First-principles data

## substitutional N on an O site near the amorphous HfO₂/amorphous InGa₃Zn₂O₈ interface, interface 1, depth 2.3 Å into a-InGa₃Zn₂O₈, CN(Ga) = 2, CN(In) = 1
r2SCAN results
remark: one site in one model; shallow levels aren't counted; includes a wider rearrangement of the stack; a more oxidized form may be more stable; its depth differs with its charge
stable charge with the Fermi level at the VBM of amorphous InGa3Zn2O8: 5 e
stable charge with the Fermi level at the CBM of amorphous InGa3Zn2O8: -1 e